Within r²SCAN+rVV10, NaHg2OsO4 in I-4m2 is found to have a distance to the next valence band of its spin of 0.96 eV.
Within r2SCAN meta-GGA, LaCoH$_4$ in Cmcm is found to have a mean Bader basin volume (La) of 19.6 Å³, a mean Bader basin volume (Co) of 12.1 Å³ and a mean Bader basin volume (H) of 6.4 Å³.
Ti4CuGa3 in P4/mmm was studied in r2SCAN meta-GGA, where its nearest neighbours (Ti–Cu) equals 2.69 Å, its nearest neighbours (Ga–Ga) equals 2.79 Å and its nearest neighbours (Ti–Ga) equals 2.79 Å.
C$_8$H$_{18}$I$_4$Si$_2$ in P-1 was studied in r²SCAN+rVV10, where its computed least direct gap with spin-orbit coupling equals 3.16 eV.
Within r²SCAN+U, BaCo$_2$SbF$_8$ in P-1 is found to have a sizes of spin moments (with spin-orbit coupling, Co) of 2.24 μB and a net spin moment (with spin-orbit coupling) of 5.00 μB per formula unit.
Within r2SCAN meta-GGA, NaAg(CO$_3$)$_2$ in R-3 is found to have an electron mass (in the ab plane) of 6.1 m_e and an electron mass (along c) of 15 m_e.
Ca$_4$In$_3$ in R-3m was studied in r2SCAN meta-GGA, where its energy of formation equals -0.48 eV/atom.
Within r²SCAN+rVV10, LiYbBi in P6$_3$mc is found to have a nearest neighbours (Li–Bi) of 2.76 Å, a nearest neighbours (Li–Yb) of 3.13 Å and a nearest neighbours (Yb–Bi) of 3.20 Å.
BaCuCo$_2$Cl$_8$ in P-1 was studied in r²SCAN+U+rVV10, where its mean Bader charge (Ba) equals 1.67 e, its mean Bader charge (Cu) equals 1.02 e, its mean Bader charge (Co) equals 1.22 e and its mean Bader charge (Cl) equals -0.64 e.
YNb$_2$Pd$_9$ in P4/mmm was studied in r2SCAN meta-GGA, where its magnetisation equals 0.076 T and its spin polarisation at Fermi level equals 80 %.
Bi$_2$NiPdO$_6$ in P2$_1$/c was studied in r²SCAN+U, where its distance to the next valence band of its spin equals 0.00 eV.
Y$_3$Rh$_2$Al$_9$ in Immm was studied in r2SCAN meta-GGA, where its interband ε2 (3 eV) equals 15 and its interband ε2 (5 eV) equals 9.4.